First-principles data

amorphous SiO2 with 4.1 OH per nm², reaction [C2H3O2]* + MoOF4 → F* + [C2H3O2]MoOF3 at a full inhibitor layer of acetic acid (bound by AcOH + OH* → C2H3O2* + H2O; 3.4 per nm²), less one molecule per cell,, 1.45 nm² cell; optB88-vdW//r2SCAN+rVV10 (remark: not checked against measurements; from a constrained structure, not a true saddle; one patch of a glass that a learned potential made; the slab has a lower form); apparent activation energy relative to the separated reactants -0.47 eV; ETS − EIS, with the adsorbed state as initial state (IS) 0.54 eV